rev-vdW-DF2 run on surface step CH3C(CH)O* + O* → CH3C(C)O* + OH* on the (321) face of molybdenum (remark: not checked against measurements) finished: reaction energy with each species adsorbed separately = 0.04 eV
optB88-vdW//rev-vdW-DF2 run on reaction Ru(chd)(CO)2* → Ru(chd)(CO)* + CO* on Ru(0001), chd: 1,3-cyclohexadiene (remark: this method puts whole depositions too far uphill) finished: reaction energy with each species adsorbed separately = -0.04 eV
rev-vdW-DF2//r²SCAN+rVV10 run on Ir(111) with 3.9 Cl per nm² on its terrace, etch step *IrCl2 + *Cl → IrCl3(g) (the Ir is an adatom, and takes Cl from the terrace), 1.02 nm² cell (remark: not checked against measurements) finished: surface reaction energy before product desorption = -0.09 eV
rev-vdW-DF2 run on the reaction SiHI3* → SiI3* + H* on Si-terminated NiSi2(111) (remark: not checked against measurements) finished: reaction energy with each species adsorbed separately = -0.98 eV
r²SCAN+rVV10 run on amorphous HfO2 with 6.7 OH per nm², reaction O-H* + MoCl5 → O-MoCl4* + HCl at a full inhibitor layer of butylphosphonic acid (bound by BuPO3H2 + OH* → PC4H10O3* + H2O; 3.3 per nm²), 1.19 nm² cell (remark: not checked against measurements; one patch of a glass that a learned potential made; the separated products may be too high) finished: overall reaction energy, separated reactants to separated products = -0.80 eV
RPBE//rev-vdW-DF2 run on fragmentation of surface-bound Mo(NH2)(CO)3 into surface-bound Mo(CO)3 and NH2 on the (001) face of beta-Mo2N terminated by molybdenum and nitrogen (remark: this method puts whole depositions too far uphill) finished: reaction energy with each species adsorbed separately = 0.47 eV
RPBE//r²SCAN+rVV10 run on W(110) with 3.5 I/nm² on the terrace, etch step *WI + *I → WI2(g) (the W is an adatom, and takes I from the terrace), periodic surface cell, 1.13 nm² in area (remark: not checked against measurements; another form of the site takes a further ligand with no barrier; the open-shell product is less sure) finished: energy of reaction with the products at infinite separation = 5.42 eV
rev-vdW-DF2 run on the reaction CHCHC* → CHCC* + H* on Sc/Si-terminated ScSi(010) (axes c < a < b) (remark: not checked against measurements; the program warned about an electronic state) finished: reaction energy with each species adsorbed separately = 0.42 eV
RPBE//r²SCAN+rVV10 run on H-covered Si(001)-2×1, reaction BH3(g) + H* → BH2* + H2(g) (exchange with a surface group; the two bonds swap partners) at a surface Si atom, slab model with a 2.36 nm² lateral cell (remark: not checked against measurements; other bonds change too) finished: reaction energy ΔE, separated reactants → separated products = 0.03 eV
HSE06-D3(BJ)//r²SCAN+rVV10 run on amorphous Al2O3 with 7.2 OH per nm², reaction O-H* + HfCp2Cl2 → O-Hf(C5H5)Cl2* + CpH (HfCp2Cl2 = dichlorobis(cyclopentadienyl)hafnium), 1.11 nm² cell (remark: not checked against measurements; one patch of a glass that a learned potential made; the slab has a lower form) finished: reaction energy from the separated reactants to the adsorbed products = -1.56 eV, overall reaction energy, separated reactants to separated products = -0.92 eV, by-product desorption energy = 0.64 eV
r²SCAN+rVV10//rev-vdW-DF2 run on reaction AlHI(a) → AlI(a) + H(a) on Al-terminated γ-TiAl(110) (remark: this method puts whole depositions too far uphill; the slab's lower magnetic state isn't used) finished: reaction energy with each species adsorbed separately = -0.55 eV
r²SCAN on r²SCAN+rVV10 geometries run on organosilicate glass (SiCOH) with two methyl groups to three Si (modelled as Si27C18O45H54), reaction Si-O + HBr → Si-Br + H-O of one molecule with one Si-O bond, lowest found in a search over such bonds (remark: the same calculation in r2SCAN+rVV10 missed its lab check on reaction energies; the glass is a bond-switching model) finished: energy change on reaction, starting from the free gas and the gas-free glass (negative when favoured) = 0.10 eV
RPBE//rev-vdW-DF2 run on elementary step CF3C(O)CC(O)O* + * → CF3C(O)CCO* + O* on Cu(111) (remark: not checked against measurements) finished: reaction energy with each species adsorbed separately = -0.05 eV
r²SCAN+rVV10//rev-vdW-DF2 run on the reaction CH2CHCH* → CHCHCH* + H* on Si-terminated tetragonal MoSi2(112) (remark: not checked against measurements) finished: reaction energy with each species adsorbed separately = 0.34 eV
r²SCAN+rVV10//rev-vdW-DF2 run on the reaction SiHF3* → SiF3* + H* on Si-terminated CoSi2(111) (remark: not checked against measurements) finished: reaction energy with each species adsorbed separately = -1.25 eV
optB88-vdW//r²SCAN+rVV10 run on a-SiO2 slab with 4.1 surface OH per nm², reaction [C5H13O2Si]* + Mo(cht)(CO)3 → [C5H13O2Si]Mo(cht)(CO)2* + CO (Mo(cht)(CO)3 = tricarbonyl(cycloheptatriene)molybdenum) at a full inhibitor layer of trimethoxy(propyl)silane (bound by Si(nPr)(OMe)3 + H* → SiC5H13O2* + CH4O; 2.8 per nm²), 1.45 nm² of surface per supercell (remark: not checked against measurements; one patch of a glass that a learned potential made; the slab has a lower form) finished: reaction energy from the separated reactants to the adsorbed products = 0.97 eV, overall reaction energy, separated reactants to separated products = 1.20 eV